| crystal | theory | shortest interfacial contact distance [Å] |
|---|---|---|
| P63/mmc Sc2O2S(0001) on R-3c GaF3(0001) | r2SCAN+rVV10 | 1.80 |